Calculated properties

According to PBEsol ΔSCF on r2SCAN+rVV10 geometries, an N atom (bonded to 2 C and Zr; one of 3 alike) of intact adsorbed Zr(NMe2)4 on α-cristobalite SiO$_{2}$(101) at a surface fluorine coverage of 4.9 nm⁻² (θ = 0.61 nm⁻²) (remark: not checked against measurements; at best metastable, as a reacted form is lower) has a core-level N 1s binding-energy shift (relative to N bonded to 2 C and Zr in gaseous Zr(NMe2)4) of 0.66 eV.